We ran DFT (PBEsol) on germanium-site vanadium in MnCaGe₂O₇ (space group C2) (sublattice concentration 1/6) and found that its total spin moment ms of the cell is 10 μ_B and its max. atomic spin moment ms is 3.227 μ_B.
We ran r2SCAN+rVV10 on scandium-site manganese (site 2 of 5) in InSc₅YN₇ (space group R3m) (sublattice concentration 1/15) and found that its total spin moment ms of the cell is 4 μ_B and its max. atomic spin moment ms is 3.585 μ_B.
We ran DFT (LDA) on Au substituting for Al in AlSb (space group F-43m) (1 in 27) (remark: doubtful: the moment doesn't fit the electron count, so bands are partly filled on this k-mesh) and found that its total spin moment ms of the cell is 0.669 μ_B and its max. atomic spin moment ms is 0.103 μ_B.
We ran DFT (PBEsol) on Ce substituting for Gd (site 2 of 3) in monoclinic Gd2O3 (space group C2/m) (1 in 12) (remark: doubtful) and found that its total spin moment ms of the cell is 77.61 μ_B and its max. atomic spin moment ms is 6.768 μ_B.
When oxygen-site nitrogen (next to 3 Zr) in ZrPbO₃ (space group P2₁/c) (sublattice concentration 1/24) is calculated with DFT (PBEsol), the total spin moment ms of the cell is 1 μ_B and the max. atomic spin moment ms is 0.470 μ_B.
We ran DFT (LDA) on phosphorus-site tin (site 1 of 2) in Cu₃P₂O₈ (space group R3) (sublattice concentration 1/4) (remark: not the ground state; doubtful: the moment doesn't fit the electron count, so bands are partly filled on this k-mesh) and found that its total spin moment ms of the cell is 2.455 μ_B and its max. atomic spin moment ms is 0.574 μ_B.
We ran r2SCAN+rVV10 on lithium-site nickel (site 2 of 2) in GaLi₃Cs₂O₄ (space group Ibam) (sublattice concentration 1/12) and found that its total spin moment ms of the cell is 1 μ_B and its max. atomic spin moment ms is 0.935 μ_B.
When Ge substituting for As in BaTiAs2O8 (space group C2/m) (1 in 8) is calculated with N12, the total spin moment ms of the cell is 1.001 μ_B and the max. atomic spin moment ms is 0.657 μ_B.
When titanium-site bismuth in antiferrodistortive TiSrO₃ (sublattice concentration 1/8) is calculated with DFT (r2SCAN) (remark: doubtful), the total spin moment ms of the cell is 0.111 μ_B and the max. atomic spin moment ms is 0.019 μ_B.
When a neutral Cu interstitial in RbCa2Cl5 (space group Immm) (32-atom cell) is calculated with EV93, the total spin moment ms of the cell is 0.974 μ_B and the max. atomic spin moment ms is 0.101 μ_B.
We ran DD-PBE0 on a neutral N vacancy (next to 1 Al, 2 Ga and 1 In) in InGa3Al2N6 (space group P2) (24-atom cell) (remark: doubtful) and found that its total spin moment ms of the cell is 0.500 μ_B and its max. atomic spin moment ms is 0.111 μ_B.
When the neutral boron vacancy in CsB₃H₃ (space group Fm3̄m) (calculated in a cell of 28 atoms) is calculated with DFT (PBEsol), the total spin moment ms of the cell is 1 μ_B and the max. atomic spin moment ms is 0.051 μ_B.
We ran TM on gallium-site vanadium in rocksalt GaN (sublattice concentration 1/16) and found that its total spin moment ms of the cell is 1.938 μ_B and its max. atomic spin moment ms is 1.756 μ_B.
When the neutral bismuth vacancy (8-fold site) in Bi₂Ba₅O₂ (space group P4/mmm) (calculated in a cell of 36 atoms) is calculated with DFT (PBEsol) (remark: doubtful: the moment doesn't fit the electron count, so bands are partly filled on this k-mesh), the total spin moment ms of the cell is 0.501 μ_B and the max. atomic spin moment ms is 0.009 μ_B.
When lanthanum-site tantalum in rhombohedral perovskite AlLaO₃ (sublattice concentration 1/8) is calculated with PBEsol+SOC (remark: doubtful), the total spin moment ms of the cell is 1.884 μ_B, the max. atomic spin moment ms is 1.182 μ_B and the max. abs. orbital moment on a single atom is 0.561 μ_B.
When the neutral phosphorus vacancy (site 3 of 3) in Ga₆InP₇ (space group R3) (calculated in a cell of 28 atoms) is calculated with SOGGA (remark: doubtful: the moment doesn't fit the electron count, so bands are partly filled on this k-mesh), the total spin moment ms of the cell is 0.775 μ_B and the max. atomic spin moment ms is 0.065 μ_B.
We ran hybrid DFT (HSE06) on Bi substituting for Ru in BaSrRu2O6 (space group I-42m) (1 in 6) and found that its total spin moment ms of the cell is 11 μ_B and its max. atomic spin moment ms is 1.757 μ_B.
We ran DFT (PBEsol) on the neutral gallium vacancy (site 2 of 5) in AlGa₅P₅Sb (space group Pmm2) (calculated in a cell of 24 atoms) (remark: doubtful) and found that its total spin moment ms of the cell is 0.223 μ_B and its max. atomic spin moment ms is 0.029 μ_B.
When the neutral antimony vacancy in Ga₄PAs₂Sb (space group Pm) (calculated in a cell of 32 atoms) is calculated with DFT (LDA) (remark: doubtful), the total spin moment ms of the cell is 0.323 μ_B and the max. atomic spin moment ms is 0.096 μ_B.
We ran r2SCAN+rVV10 on tin-site niobium in SnZnCu₂S₄ (space group I4̄2m) (sublattice concentration 1/4) and found that its total spin moment ms of the cell is 0.969 μ_B and its max. atomic spin moment ms is 0.645 μ_B.
We ran DFT (PBEsol) on sulfur-site fluorine (site 2 of 6) in Zn₅Hg₂S₆Te (space group R3m) (sublattice concentration 1/18) (remark: doubtful: the moment doesn't fit the electron count, so bands are partly filled on this k-mesh) and found that its total spin moment ms of the cell is 0.551 μ_B and its max. atomic spin moment ms is 0.041 μ_B.
When a neutral tellurium-on-zinc antisite (site 2 of 7) in Zn₇S₆Te (space group R3m) (calculated in a cell of 42 atoms) is calculated with DFT (r2SCAN), the total spin moment ms of the cell is 0.000 μ_B and the max. atomic spin moment ms is 0.000 μ_B.
When platinum-site aluminum in PtBa (space group P6₃/mmc) (25% Al doping) is calculated with rSCAN (remark: doubtful), the total spin moment ms of the cell is 0.223 μ_B and the max. atomic spin moment ms is 0.022 μ_B.
We ran PBEsol+SOC on platinum-site vanadium in PtZrS₃Te (space group P3m1) (sublattice concentration 1/4) (remark: doubtful: the moment doesn't fit the electron count, so bands are partly filled on this k-mesh) and found that its total spin moment ms of the cell is 0.853 μ_B, its max. atomic spin moment ms is 0.904 μ_B and its max. abs. orbital moment on a single atom is 0.039 μ_B.
When the neutral calcium vacancy in a sheet of CaO₄Cl₂ (calculated in a cell of 28 atoms) is calculated with DFT (LDA), the total spin moment ms of the cell is 2 μ_B and the max. atomic spin moment ms is 0.078 μ_B.
When selenium-site antimony (next to 3 Cd and 1 Mg) in ZnCd₆MgSe₈ (space group P4̄2m) (sublattice concentration 1/16) is calculated with DFT (r2SCAN) (remark: doubtful), the total spin moment ms of the cell is 0.333 μ_B and the max. atomic spin moment ms is 0.109 μ_B.
When thallium-site zinc in Tl₂MoNaF₆ (space group Fm3̄m) (sublattice concentration 1/8) is calculated with DFT (PBEsol), the total spin moment ms of the cell is 11 μ_B and the max. atomic spin moment ms is 1.717 μ_B.
When a neutral Sb vacancy (site 1 of 4) in In2Al5Sb7 (space group Imm2) (28-atom cell) is calculated with rMS-RPBEl (remark: doubtful), the total spin moment ms of the cell is 0.332 μ_B and the max. atomic spin moment ms is 0.042 μ_B.
We ran DFT (PBEsol) on Li substituting for Ge in Fe2CoGe (space group F-43m) (1 in 8) (remark: doubtful) and found that its total spin moment ms of the cell is 38.69 μ_B.
When gallium-site mercury (site 1 of 3) in Ga₃InTe₃Se (space group P3m1) (sublattice concentration 1/12) is calculated with B3PW91 (remark: doubtful), the total spin moment ms of the cell is 0.500 μ_B and the max. atomic spin moment ms is 0.051 μ_B.
We ran DFT (r2SCAN) on Ti₃Tl₃Cs₆Br₁₆Cl₂ (space group Cm) (mid pair) and found that its total spin moment ms of the cell is 3 μ_B and its max. atomic spin moment ms is 0.909 μ_B.
We ran DFT (LDA) on a neutral arsenic-on-aluminum antisite (site 1 of 5) in Al₅GaAs₅Sb (space group P3m1) (calculated in a cell of 48 atoms) and found that its total spin moment ms of the cell is 0.000 μ_B and its max. atomic spin moment ms is 0.000 μ_B.